Task: estimate the SCAN result for Mg2Ag3In3 (P-6m2) (remark: doubtful: it includes the strain energy of another functional's geometry).
Answer: ΔHf -0.12 eV per atom

Q: What does DFT-PBEsol give for Hf2Al3C4 (P63/mmc)?
A: The ΔHf is -0.53 eV per atom.

Q: What does DFT (LDA) give for SnC₆ (P6/mmm, hexagonal) (remark: doubtful: it includes the strain energy of another functional's geometry)?
A: The ΔHf is 0.33 eV per atom.

Task: estimate the PBE+U result for Sr₂CoAl₃O₈ (P2₁, monoclinic).
Answer: ΔHf -3.04 eV per atom

Task: estimate the DFT-PBEsol result for Ti₃SiO₈ (R3̄, rhombohedral).
Answer: ΔHf -2.83 eV per atom

Task: estimate the DFT (LDA) result for BaSrNbTiO₆ (Pmmm, orthorhombic) (remark: doubtful: it includes the strain energy of another functional's geometry).
Answer: ΔHf -3.40 eV per atom

Q: What does DFT-PBEsol give for GaAlNSb (P3m1, trigonal)?
A: The ΔHf is 0.03 eV per atom.

Q: What does PET-OMat-S (machine-learned potential) give for SrMg2CdH8 (P-3m1)?
A: The ΔHf is 0.04 eV per atom.